Simulation summary

* (10-11)-oriented BaZnMnF6 surface (P312), outermost layer F, subsurface F and Mn, from the bulk band edges: HSE valence band maximum below the vacuum level 6.60 eV
* BaIr2Al9 (P6/mmm), dilute solid solution of hafnium: r²SCAN (remark: it replaces Al) E_sol at the solubility limit 2.05 eV, solute relaxation volume 13.2 Å³ per solute atom, strongest solute–vacancy binding energy among neighboring sites 1.35 eV
* (010)-oriented EuNiGe2 surface (Cmcm), outermost layer Ge, subsurface Eu: r²SCAN mean surface energy γ 1.36 J m⁻², mean tensile surface stress τ (in-plane average) -0.3 N/m
* (14-50)-oriented Gd3YO6 surface (R-3), outermost layer O (out of GdO), subsurface O, Gd (out of GdO) and Gd4Y2O8, from the bulk band edges: HSE EA 0.61 eV
* (112)-oriented Sr4CaTe5 surface (I4/mmm), outermost layer SrTe, subsurface SrTe and CaTe, from the bulk band edges: HSE valence band maximum below the vacuum level 4.87 eV
* (0001)-oriented Nb4AlC3 MAX phase surface, outermost layer Al, subsurface Nb and, on the other side, outermost layer Nb, subsurface C: r²SCAN mean surface energy γ 2.34 J m⁻², mean tensile surface stress τ (in-plane average) 1.9 N/m
* Na4MgTeO6 (C2), Na on Mg's site: r2SCAN with HSE06 band edges (remark: further charges may be stable) PL band width W(300 K) for electron capture by the 0 state 0.73 eV
* Sr2Mn3Sb2O2 (I4/mmm), (001) surface, ending in half a plane of Sr over Sb: r²SCAN E_vac − E_F 1.78 eV
* Li4(O2)3 (Cc), (11-1) surface, ending in O over LiO2 and, on the other side, ending in 2 O over 2 Li: r²SCAN mean surface energy γ 0.34 J m⁻², mean tensile surface stress τ (in-plane average) -0.3 N/m
* baddeleyite (ZrO2), Ge_Zr–Ga_Zr pair: r²SCAN pair binding energy (Ga_Zr^{0} + Ge_Zr^{0} -> (Ga_Zr–Ge_Zr)^{0}, positive if bound) 0.46 eV, pair binding energy (Ga_Zr^{-} + Ge_Zr^{0} -> (Ga_Zr–Ge_Zr)^{-}, positive if bound) 0.30 eV, pair binding energy (Ga_Zr^{-} + Ge_Zr^{2-} -> (Ga_Zr–Ge_Zr)^{3-}, positive if bound) 0.00 eV
* (010)-oriented Rh2O3 surface (Pbcn), outermost layer O, subsurface 2 O: r²SCAN E_vac − E_F 5.54 eV
* HfSiO4 (I4_1/amd), Au interstitial migration, zircon-type, charge state +1: r²SCAN [0 0 1] migration barrier 0.19 eV, upper limit on E_mig for 3D diffusion 2.57 eV
* (0001)-oriented NiPtIrO6 surface (P-31c), outermost layer a half-occupied layer of Ni, subsurface 3 O: r²SCAN directionally averaged tensile surface stress -1.9 N/m
* FeAlO(PO4) (P21/c), (001) surface, ending in O over half a plane of O and FeO2: r2SCAN+U γ_surf 0.94 J m⁻²
* (110)-oriented Cu2MgSnTe4 surface (I-42m), outermost layer Cu2Te2, subsurface MgSnTe2, from the bulk band edges: r2SCAN+rVV10 valence band maximum below the vacuum level 5.37 eV
* (111)-oriented ScNi2 surface (Fd-3m), outermost layer a half-occupied layer of Ni, subsurface Sc: r²SCAN γ_surf 2.16 J m⁻²
* ScOBr (Pmmn), Br and O on each other's sites, charge: 0: r2SCAN+rVV10 (remark: ends as another defect, in which an exchanged atom lies far from the site that it was given) E_f (close antisite pair) 3.26 eV
* FeTaTe3 (P21/m), neutral Te vacancy, site 2e at 0.79 0.25 0.0, Te-rich: r2SCAN+rVV10 E_f (unrelaxed) 2.86 eV
* (101)-oriented Ag2Zn surface (I4/mmm), outermost layer Ag, subsurface Zn: r²SCAN directionally averaged tensile surface stress 1.3 N/m
* (001)-oriented Nb2VO6 surface (P4_2/mnm), outermost layer a half-occupied layer of VO2, subsurface NbO2, from the bulk band edges: HSE EA 3.16 eV
* (01-12)-oriented Cr2(SO4)3 surface (R-3), outermost layer O, subsurface O and O: r2SCAN+U shift of the outer O atoms toward the vacuum, relative to the slab midplane 0.06 Å
* Sr6Pd5O15 (C2), Cl_O defect, direct coordinates 0.14 0.85 0.85, Wyckoff symbol 4c: r2SCAN with HSE06 band edges (remark: further charges may be stable) unpaired electron count at charge +1 0.00, unpaired electron count at charge 0 1
* (102)-oriented Hg2CdZnS4 surface (I-42m), outermost layer S, subsurface Hg2CdZnS2: r²SCAN shift of the outer S atoms toward the vacuum, relative to the slab midplane 0.12 Å
* (10-10)-oriented Sc9Al3N2 surface (P-3m1), outermost layer ScAl, subsurface 2 Sc: r²SCAN E_vac − E_F 3.64 eV